With r2SCAN+rVV10, we obtain for the ligand transfer F* + AlCl(CH3)2 → CH3* + AlFCl(CH3), which hands CH3 to the added Ga atom (originally bonded to 6 F) on GaF3(01-12) with one added GaF3 unit (2.01 nm² cell) a r(C–Ga) for the newly formed bond, product of 1.92 Å.